{"compound": "ferroelectric orthorhombic hafnium oxide", "system": "Al–Sc defect pair (Al_Hf–Sc_Hf), charge -1, spin 1/2, about C1 symmetry, nucleus: O with 1 Sc at 2.04 Å and 2 Hf at 2.09 to 2.15 Å, 2.81 Å from the atom with the most spin", "method": "r2SCAN on HSE06 geometries", "remark": "this charge is never the stable one; the electron may be partly the host's own; in a test radical the isotropic part was over 25% off the all-electron value", "isotropic hyperfine interaction with the oxygen-17 nucleus [MHz]": -9.93, "anisotropic ¹⁷O hyperfine coupling constant b (A∥ = a + 2b) [MHz]": -7.48}
{"compound": "theta-alumina", "system": "F–F defect pair (F_O–F_O), charge +1, spin 1/2, on the O site with 3 Al at a mean 1.83 Å and the O site with 3 Al at a mean 1.79 Å, about C1 symmetry, nucleus: O with 3 Al at 1.76 to 1.88 Å, 3.07 Å from the atom with the most spin", "method": "PBEsol on HSE06 geometries", "remark": "this charge is never the stable one", "isotropic hyperfine interaction with the oxygen-17 nucleus [MHz]": -34.2, "anisotropic ¹⁷O hyperfine coupling constant b (A∥ = a + 2b) [MHz]": -4.28, "¹⁷O C_Q [MHz]": 2.80, "spin-up minus spin-down electron count in the atom's Voronoi cell [electrons]": 0.048}